First-principles data

Within r²SCAN+rVV10, a surface O atom (bonded to Si, and to Al of the adsorbate; 0.9 Å below the adsorbate-free surface's top heavy atom) beside reacted AlMe2Cl (split into CH3AlCl (on O) and CH3 (on Si)) on dried amorphous SiO2, with strained, exposed Si and 1.4 free OH per nm² (coverage 0.69 per nm²) (remark: one small patch, and a learned potential made the glass; the surface is metastable, as it has a lower form; other products may be lower) is found to have an oxygen–silicon bond length of 1.60 Å and an O–Al bond length to the adsorbate of 1.68 Å.